Task: estimate the r²SCAN result for H interstitial in an amorphous In-Ta mixed oxide (In:Ta = 5:1 by moles of metal) (-1 charge state, H–In bond lengths 1.76 Å and 2.08 Å, shortest H···O distance 2.42 Å) (remark: a learned potential made the glass; this method's wavenumbers just missed their lab check).
Answer: highest hydrogen mode frequency, harmonic 1753 cm^-1 and net Bader charge of H -0.43 e

Task: estimate the r²SCAN result for V_O containing one H in amorphous In_3W_1Zn_2O_x (-1 charge state, H–Zn bond lengths 1.59 Å and 1.98 Å, shortest H···O distance 2.56 Å) (remark: a learned potential made the glass; this method's wavenumbers just missed their lab check).
Answer: highest hydrogen mode frequency, harmonic 1665 cm^-1 and net Bader charge of H -0.40 e

Q: What does r²SCAN give for hydrogen-occupied oxygen vacancy (one H) in amorphous SnO₂ (-1 charge state, H–Sn bond lengths 1.72 Å and 2.10 Å, shortest H···O distance 2.42 Å) (remark: a learned potential made the glass; this method's wavenumbers just missed their lab check)?
A: The highest hydrogen mode frequency, harmonic is 1894 cm^-1 and the net Bader charge of H is -0.44 e.

Q: What does r²SCAN give for H interstitial in an amorphous In-Sn mixed oxide (In:Sn = 5:1 by moles of metal) (-1 charge state, H–In bond lengths 1.78 Å and 1.98 Å, shortest H···O distance 2.38 Å) (remark: a learned potential made the glass; this method's wavenumbers just missed their lab check)?
A: The highest hydrogen mode frequency, harmonic is 1589 cm^-1 and the net Bader charge of H is -0.41 e.